With r2SCAN+rVV10, we obtain for Zn₃Sb₂As₄ (space group C2/c, no. 15) a formation energy of -0.14 eV per atom.
Calculations on HfTa₂O₇ (space group Cm, no. 8) with r2SCAN+rVV10 yield a density of 7.74 g/cm³, an energy above competing phases of 60 meV/atom and a cohesive energy of 7.62 eV/atom.
Calculations on YSc₄N₅ (space group R-3m, no. 166) with r2SCAN yield a magnetic moment of 0.00 μB per atom.
Calculations on NbMoO2 (space group Pm) with r2SCAN (remark: the magnetic order is undecided) yield a magnetic moment of 0.17 μB per atom.
Calculations on Ra3Bi2O6 (space group Cmcm) (no spin) with r2SCAN yield a volume of 20.4 Å³ per atom.
Calculations on CuGa₂RhS₅ (space group P1, no. 1) with r2SCAN yield a magnetic moment of 0.00 μB per atom.
Calculations on Fe₂HfSe₄ (space group C2/m, no. 12) with r2SCAN+rVV10 yield a magnetic moment of 0.00 μB per atom.
Calculations on CuCoScF₇ (space group C222₁, no. 20) with r2SCAN+U yield a density of 4.10 g/cm³ and an energy above competing phases of 44 meV/atom.